DFT results

Ir2HgAs2 in I4/mmm
functional: r²SCAN
volume: 24 Å³ per atom